Simulation summary

With r2SCAN+rVV10, we obtain for the band of the antisymmetric O-C stretch of CH bonded to two O (one mode per cell) at the reacting site after the step O-HfCl3* + HCOOH → O-HfCl2(O2CH)* + HCl (earlier: HfCl4 binds at O-H and loses Cl as HCl) on hydroxylated α-cristobalite SiO2(101) (single silanols, 4.9 OH/nm²) (cell covering 1.6 square nanometres) (remark: the product may have lower forms) a mean length of the stretching bonds of 1.255 Å and a Cartesian force constant between the bond's two atoms (along the bond) of 50.2 eV/Å².

With r2SCAN+rVV10, we obtain for the band of the C-C stretch of CH2 bonded to C and Si (mixed with the rock of CH3 bonded to C; C-C stretch of CH3 bonded to C; the lower in wavenumber of 2 such; one mode per cell) at the reacting site after the step N-H* + Si(nPr)Cl3 → N-Si(nPr)Cl2* + HCl on NH2/NH-terminated β-Si3N4(0001) (6.0 NH2 nm⁻², 6.0 NH nm⁻²) (cell covering 1.5 square nanometres) (remark: the product may have lower forms) a mean length of the stretching bonds of 1.529 Å, a Cartesian force constant between the bond's two atoms (along the bond) of 17.2 eV/Å² and a share of the named motion in the band of 32 %.